Calculated properties

Task: estimate the r²SCAN+rVV10 result for (cyclopentadienyl)tris(dimethylamido)hafnium adsorbed on a full inhibitor layer of 1-octanethiol (bound by OctSH + OH* → C8H17S* + H2O; 4.2 per nm²), less one molecule per cell, on amorphous HfO2 with 6.7 OH per nm² (1.19 nm² cell) (remark: not checked against measurements; one patch of a glass that a learned potential made).
Answer: molecular adsorption energy (negative if bound) -0.90 eV